DFT results

1. Nb₃Ru in Pm3̄n, neutral niobium vacancy (VNb), 32-atom cell: v2-sregTM density of states within about 0.4 eV of the Fermi energy 0.847 states/eV per atom
2. SnGeSiO₆ (112̄0) surface in P312, 9.6 Å film: DFT (LDA) calculated electronic band gap 1.7 eV
3. wolframite-type NiMoO₄, lead-on-nickel substitution (PbNi), 1 in 4: DFT (r2SCAN) (remark: not the ground state) cell parameter a 4.743 angstrom, lattice constant b 5.747 angstrom, lattice parameter c 5.020 angstrom, avg. dopant–NN distance (6 neighbors) 2.378 angstrom, relative change in mean atomic volume 8.706 %
4. Ta₅Mn₄Rh in P4/mmm: DFT (r2SCAN) calculated electronic band gap 0.0 eV
5. SnGe₆STe₆ in Cm, neutral germanium vacancy (VGe) (site 6 of 6), 42-atom cell, from the pure elements: DFT (LDA) (remark: doubtful: it includes the strain energy of another functional's geometry) defect formation enthalpy ΔH_f 0.6 eV
6. HfPtPd₂ (100) surface in I4/mmm, 4.0 Å film: rev-vdW-DF2 electron work function 4.7 eV
7. NiCuIn₃ in P3m1: DFT (r2SCAN) density of states within about 0.4 eV of the Fermi energy 0.243 states/eV per atom
8. La₂Sn₂O₇ in Fd3̄m, silicon-on-tin substitution (SiSn), 1 in 8: DFT (r2SCAN) substitutional energy -1.5 eV